{"formula": "gaseous BiH3", "case": "name: bismuth trihydride", "xc": "PBE0-D3(BJ)//ωB97X-D3(BJ)", "remark": "not checked against measurements", "vertical ionization energy [eV]": 9.84, "adiabatic ionization energy (the cation is rearranged) [eV]": 8.39}
{"formula": "O vacancy near the interface of amorphous HfO2 on one-layer MoS2", "case": "1.1 Å into the amorphous HfO2 from interface 1, total charge +1, reaction: H in the O vacancy → the vacancy + H on a nearby anion", "xc": "r2SCAN+rVV10 + harmonic transition-state theory", "remark": "one path at one site in one model; may include a change elsewhere in the stack; the end is hardly a minimum; only H's modes are counted, with one too many at the saddle; no tunnelling; not checked against measurements", "kinetic isotope effect on the reverse rate, hydrogen over deuterium (at 125 °C)": 1.2, "kinetic isotope effect on the reverse rate, hydrogen over deuterium (at 400 °C)": 1.1}
{"formula": "bare (100) face of TiN", "case": "reaction [C2H3O2]* + Zr(NMe2)4 → NMe2* + [C2H3O2]Zr(NMe2)3* (Zr(NMe2)4 = tetrakis(dimethylamido)zirconium) at a full inhibitor layer of acetic acid (bound by AcOH → C2H3O2* + ½ H2; 5.6 per nm²), less one molecule per cell,, 1.78 nm² surface unit cell, gas-phase pressure of 10 Pa", "xc": "transition-state theory on optB88-vdW//r2SCAN+rVV10", "remark": "not checked against measurements; from a constrained structure, not a true saddle; its electronic state is in doubt; the top may be a constrained point on the way into the layer; with estimated vibrations", "Arrhenius activation energy of the reaction from the adsorbed state (250 °C) [eV]": 0.64, "log10 of the rate constant of the reaction from the adsorbed state in s⁻¹ (250 °C)": 1.3, "log10 of the forward rate per site in s⁻¹, ignoring the reverse reaction (250 °C)": -0.9}
{"formula": "amorphous mixed oxide of indium, gallium and zinc in the atomic proportions 1:1:4", "case": "Ga atom (with a share of the trapped electrons; neighbours O at 1.88, 1.90 and 1.92 Å; nearest metal In at 2.58 Å; 1.55 Å from the defect) at an O vacancy holding one H (charge -1; as H on metal; the missing O was bonded to 1 In and 3 Zn; nearest metals Ga at 1.5 Å, In at 1.8 Å, Zn at 2.5 Å, Zn at 2.6 Å and Zn at 3.3 Å)", "xc": "r²SCAN", "remark": "such values missed their lab check; a learned potential made the glass; metals trap two of the electrons, and in HSE06 such forms are almost never as stable as charge +1", "quadrupole coupling C_Q of ⁷¹Ga [MHz]": -21.9, "field-gradient asymmetry η": 0.71}
{"formula": "gas-phase reaction MoCpH(CO)3 → MoH(CO)3 + Cp", "xc": "a collision-limit estimate on PBE0-D3(BJ)", "remark": "not checked against measurements", "log10 of an upper bound on the high-pressure rate constant in s⁻¹ (200 °C)": -32.4, "log10 of an upper bound on the high-pressure rate constant in s⁻¹ (300 °C)": -23.1, "log10 of an upper bound on the high-pressure rate constant in s⁻¹ (400 °C)": -16.6}
{"formula": "gas-phase reaction MoOCl4 + B(OH)(OSiH3)2 → MoO(OB(OSiH3)2)Cl3 + HCl", "case": "second reactant: a molecular model of boron's hydroxyl; surface modeled: silica", "xc": "ωB97X-D3(BJ)", "Mo-O distance (new bond in the first product) [Å]": 1.88, "Mo-O Mayer bond order (new bond in the first product)": 0.95, "Hirshfeld charge on the Mo in the first product [e]": 0.89, "H-Cl distance (new bond in the second product) [Å]": 1.28, "H-Cl Mayer bond order (new bond in the second product)": 0.99}
{"formula": "gas-phase dissociative electron attachment e⁻ + Si(NMe2)2(NEtMe) → Si(NMe2)(NEtMe) + NMe2⁻", "xc": "ωB97M-V//ωB97X-D3(BJ)", "remark": "not checked against measurements", "thermochemical threshold energy at 0 K [eV]": 1.40}
{"formula": "inward diffusion of O at the Nb(110) surface", "case": "1.6 O atoms/nm², from its most stable site on the surface to that up to 2.15 Å deep", "xc": "rev-vdW-DF2", "overall barrier (without zero-point energy) [eV]": 1.69, "zero-point correction to the barrier [eV]": -0.01, "rate prefactor (300 °C) [s⁻¹]": 5.5e+12}
{"formula": "ordered Hf0.5Zr0.5O2", "sg": "Pc", "case": "gallium dopant on a hafnium site, spin magnetic moments of 1 and 0 μB in charge states -2 and -3, respectively", "xc": "r²SCAN", "remark": "one charge is never the lowest (negative U); the same atoms are lower as another defect; such barriers missed their lab check, and real ones can be far lower", "classical capture barrier from the configuration-coordinate curves (electron capture at charge -2) [eV]": 0.27}
{"formula": "A-type La2O3", "case": "carbon in an interstitial position", "xc": "r²SCAN", "remark": "the spin is unsure; a lower state may be missing", "unpaired electrons (charge +4)": 0.0, "unpaired electrons (charge 0)": 2, "unpaired electrons (charge -1)": 1, "unpaired electrons (charge -2)": 0.0, "local moment on the C atom (charge 0, in its PAW sphere) [μB]": 0.62, "local moment on the C atom (charge -1, in its PAW sphere) [μB]": 0.31}
{"formula": "InGaZnO4 with an amorphous structure", "case": "Zn atom (bonded to 6 O at 2.03 to 2.38 Å), defect-free, melt-quenched sample 7", "xc": "r²SCAN", "remark": "such values missed their lab check; a learned potential made the glass", "quadrupole coupling C_Q of ⁶⁷Zn [MHz]": 21.2, "field-gradient asymmetry η": 0.77}
{"formula": "m-ZrO2", "case": "chromium dopant on a zirconium site, spin magnetic moments of 1 and 2 μB in charge states +1 and 0, respectively", "xc": "HISS", "remark": "such values missed their lab check", "emission width at 0 K (electron capture at charge +1) [eV]": 0.60}
{"formula": "gas-phase reaction Ca(guan)2 → Ca(guan) + guan", "case": "guan: N,N'-diisopropyl-2-dimethylamidoguanidinato", "xc": "ωB97M(2)//PBE0-D3(BJ)", "remark": "not checked against measurements", "bond dissociation enthalpy at 298 K [kJ/mol]": 416.2}
{"formula": "H interstitial near where pseudomorphic Al0.25Ga0.75N meets the (0001) face of GaN", "case": "5.0 Å into the Al0.25Ga0.75N from interface 1, the Ga face, (0001), of GaN against Al0.25Ga0.75N, bonded to 1 Ga + 1 N at charge +1, bonded to 1 Al + 2 Ga at charge -1", "xc": "TASK", "remark": "one site in one model; the same calculation in HSE06 missed its lab check", "effective correlation energy U (charge 0) [eV]": -1.96}
{"formula": "gaseous ScCl2(OEt)", "case": "name: dichloro(ethoxo)scandium", "xc": "ωB97M-V//ωB97X-D3(BJ)", "O 2p share of the orbital emptied by vertical ionization [%]": 56, "Cl 3p share of the orbital emptied by vertical ionization [%]": 18, "H 1s share of the orbital emptied by vertical ionization [%]": 14, "C 2p share of the orbital emptied by vertical ionization [%]": 9, "root-mean-square radius of the orbital emptied by vertical ionization [Å]": 2.0}
{"formula": "water-induced splitting of the Si–N linkage of Si(NH2)3-NHSiH3 (a molecular model of silicon nitride) in aqueous media", "case": "associative pathway in pure water, 3 extra explicit H2O", "xc": "DLPNO-CCSD(T)/CBS//B3LYP-D4 plus ωB97M-V/SMD solvation", "remark": "this method missed its lab check; ωB97M-V's Si-N barriers are far below those from measured etch rates", "Gibbs energy barrier at 25 °C (largest rise from the reactants or any minimum reached first) [kJ/mol]": 85.9, "log10 of the Eyring rate per bond in s⁻¹ (25 °C, in pure water)": -2.3}
{"formula": "gas-phase abstraction reaction of SiH2I2 with CH3 to give SiHI2 and CH4", "xc": "transition-state theory with Eckart tunneling on ωB97M-V//ωB97X-D3(BJ)", "log10 of the rate constant in cm³ molecule⁻¹ s⁻¹ (100 °C, high-pressure limit)": -14.8, "log10 of the rate constant in cm³ molecule⁻¹ s⁻¹ (200 °C, high-pressure limit)": -14.3, "log10 of the rate constant in cm³ molecule⁻¹ s⁻¹ (300 °C, high-pressure limit)": -13.9, "log10 of the rate constant in cm³ molecule⁻¹ s⁻¹ (400 °C, high-pressure limit)": -13.6}
{"formula": "GaN", "case": "interstitial gallium, charge +2, spin 1/2, about C3v symmetry, nucleus: N with 4 Ga at 1.94 to 1.95 Å, 4.91 Å from the atom with the most spin, mean of 3 alike", "xc": "DD-PBE0 on HSE06 geometries", "isotropic ¹⁴N hyperfine coupling a [MHz]": 4.15, "axial ¹⁴N hyperfine coupling b (A∥ = a + 2b) [MHz]": 0.42, "quadrupole coupling eQVzz/h of ¹⁴N [MHz]": 0.18, "net spin on the atom (in its Voronoi cell) [electrons]": 0.009}
{"formula": "(0001)-oriented β-Si3N4 with surface concentrations of 6.0 × 10¹⁴ NH2/cm² and 6.0 × 10¹⁴ NH/cm²", "case": "N atom (in C6H18N3Zr; bonded to 2 C and Zr; accepting an H bond from N; one of 3 alike) of the adsorbed product of the step N-H* + Zr(NMe2)4 → N-Zr(NMe2)3* + HNMe2, at a coverage of 0.67/nm²", "xc": "r2SCAN ΔSCF on r2SCAN+rVV10 geometries", "remark": "not checked against measurements; the product may have lower forms", "core-level N 1s binding-energy shift (relative to N bonded to 2 C and Zr in gaseous Zr(NMe2)4) [eV]": -1.64, "initial-state part of the N 1s shift (relative to N bonded to 2 C and Zr in gaseous Zr(NMe2)4) [eV]": -0.80, "final-state (screening) part of the N 1s shift (relative to N bonded to 2 C and Zr in gaseous Zr(NMe2)4) [eV]": -0.84}
{"formula": "gaseous TiCpMe3", "case": "name: (cyclopentadienyl)trimethyltitanium", "xc": "binary-encounter-Bethe (BEB) theory on Hartree-Fock orbitals with an ωB97M-V threshold", "remark": "not checked against measurements; Hartree-Fock's electronic state may differ from DFT's", "total electron-impact ionization cross section at 10 eV [Å²]": 0.311, "total electron-impact ionization cross section at 12 eV [Å²]": 1.46, "total electron-impact ionization cross section at 15 eV [Å²]": 3.53, "total electron-impact ionization cross section at 20 eV [Å²]": 8.67, "total electron-impact ionization cross section at 30 eV [Å²]": 16.0, "total electron-impact ionization cross section at 50 eV [Å²]": 22.0}
{"formula": "ZnO (P63mc) with Sc on 6.25% of the Zn sites (2.6×10²¹ cm⁻³)", "case": "periodic array of neutral dopants, at the undoped r2SCAN lattice, no spin-orbit coupling", "xc": "r²SCAN", "remark": "the same calculation in HSE06 missed its lab check", "Fermi level above the valence band edge [eV]": 2.977, "rise of the absorption edge [eV]": 1.974, "optical effective mass of the electrons [m_e]": 0.590, "unscreened plasma energy [eV]": 2.49}
{"formula": "amorphous mixed oxide of indium, gallium and zinc in the atomic proportions 2:1:3", "case": "Ga atom (bonded to 4 O at 1.84 to 1.89 Å) (the higher in coupling of 2 such), defect-free, melt-quenched sample 2", "xc": "r2SCAN with semicore states", "remark": "such values missed their lab check; a learned potential made the glass", "quadrupole coupling C_Q of ⁷¹Ga [MHz]": 16.6}
{"formula": "zinc at the (10-12)[1-210] symmetric tilt grain boundary in hcp ruthenium", "case": "X_Ru substitutional at the GB, distance to GB plane 2.9 Å, one X atom per 0.69 nm²", "xc": "r²SCAN", "remark": "this method missed its lab check", "segregation energy from a substitutional site in bulk Ru (negative if bound) [eV]": -0.22}
{"formula": "Al(N(CH3)2)I2(ads) on gamma-TiAl(110) (Al-terminated)", "xc": "rev-vdW-DF2", "remark": "this method missed its lab check on binding energies; some starts fell apart, so it may be short-lived", "harmonic free energy of adsorption at 10 Pa (200 °C) [eV]": -1.12, "harmonic free energy of adsorption at 10 Pa (300 °C) [eV]": -0.82, "harmonic free energy of adsorption at 10 Pa (400 °C) [eV]": -0.53}